{"formula": "hexagonal Rh₃Sn", "sg": "P6₃/mmc", "case": "neutral Sn-on-Rh antisite (SnRh), 24-atom supercell, Sn-rich conditions", "xc": "PET-MAD-S 1.6 (machine-learned potential)", "formation energy [eV]": -0.41}
{"formula": "Sc12ZrAl3", "sg": "P4/mmm", "case": "neutral Al vacancy (site 2 of 2), 32-atom cell, from the pure elements", "xc": "PBEsol", "formation energy [eV]": 3.36}
{"formula": "tetragonal BaRh₂P₂", "sg": "I4/mmm", "case": "neutral Rh-on-P antisite (RhP), 25-atom supercell, elemental reference states", "xc": "SCAN", "remark": "doubtful: it includes the strain energy of another functional's geometry", "formation energy [eV]": 1.41}
{"formula": "orthorhombic PdAu₃", "sg": "Pmm2", "case": "neutral O interstitial defect (Oᵢ), 32-atom supercell, Au-rich conditions", "xc": "HSE06", "remark": "doubtful: it includes the strain energy of another functional's geometry", "formation energy [eV]": 2.20}